Calculated properties

AlPd (space group P213, No. 198)
functional: DFT-HSE06
N(E) within ~0.4 eV of E_F: 0.223 states/eV per atom

HfTi3C3N (space group R3m)
functional: LAK
N(E) within ~0.4 eV of E_F: 0.176 states/eV per atom

Cu2PS4 (space group I-42m, No. 121)
functional: r²SCAN+D3(BJ)+SOC
N(E) within ~0.4 eV of E_F: 0.691 states/eV per atom

Al3Cu2Ba (space group P6/mmm, No. 191), substitutional nickel impurity at the copper site (Ni_Cu), 1 in every 12 substituted
functional: DFT-r2SCAN
N(E) within ~0.4 eV of E_F: 0.373 states/eV per atom

SnIn2Mg9 (space group P4/mmm, No. 123), neutral magnesium vacancy defect (Vac_Mg) (site 4 of 4), 24-site supercell
functional: GAM
N(E) within ~0.4 eV of E_F: 0.423 states/eV per atom

Mn3CrZrHf (space group R3m, No. 160)
functional: DFT-PBEsol
N(E) within ~0.4 eV of E_F: 1.034 states/eV per atom
spin polarisation of the electronic states near the Fermi level: 19.45 %
largest on-site spin moment: 0.921 μB
energy relative to the composition-weighted average of Zr2CrMn3 and Hf2CrMn3 in their R-3m forms: 0.900 meV/atom

Mg6YAg4 (space group P-6m2), Mn substituting for Mg (13-fold site), 1 in 18
functional: DFT (LDA)
N(E) within ~0.4 eV of E_F: 0.479 states/eV per atom
spin polarisation of the electronic states near the Fermi level: -10.14 %
M_tot per cell: 4.077 μB
largest on-site spin moment: 4.000 μB

Ga9Cu2Sc3 (space group C2/m, No. 12), substitutional hafnium impurity at the scandium site (Hf_Sc) (next to 2 Cu and 10 Ga), 1 in every 6 substituted
functional: DFT-PBEsol
N(E) within ~0.4 eV of E_F: 0.320 states/eV per atom